Computed values

CaAgN (space group P42/mmc); SCAN (remark: doubtful: it includes the strain energy of another functional's geometry); formation enthalpy: -0.4 eV/atom
ZnBaOTe (space group P6₃mc); DFT (LDA) (remark: doubtful: it includes the strain energy of another functional's geometry); formation enthalpy: -1.7 eV/atom
Ga₅PAsSb₃ (space group Imm2); N12 (remark: doubtful: it includes the strain energy of another functional's geometry); formation enthalpy: -0.2 eV/atom
TiRu7 (space group Fmm2); DFT-HSE06 (remark: doubtful: it includes the strain energy of another functional's geometry); formation enthalpy: -0.2 eV/atom
Al₆HfY (space group P6̄m2); DFT-PBEsol; formation enthalpy: -0.4 eV/atom
AlTlCu₂S₃Se (space group P1); DFT-PBEsol; formation enthalpy: -0.5 eV/atom
Sc₄PAsBi₂ (space group P2/m); MS-B86bl (remark: doubtful: it includes the strain energy of another functional's geometry); formation enthalpy: -1.1 eV/atom
MoHf₃C₄ (space group Pmmm); DFT (LDA) (remark: doubtful: it includes the strain energy of another functional's geometry); formation enthalpy: -0.7 eV/atom
GeInF₅ (space group C2/c); DFT-r2SCAN; formation enthalpy: -2.5 eV/atom
Zn₃Pd₂NiSc₆ (space group Cmmm); DFT-r2SCAN; formation enthalpy: -0.6 eV/atom
InPd₆V (space group P4/mmm); optB88-vdW (remark: doubtful: it includes the strain energy of another functional's geometry); formation enthalpy: -0.3 eV/atom
GaInNa₂Se₄ (space group I4̄); r2SCAN+D3(BJ)-ATM; formation enthalpy: -1.0 eV/atom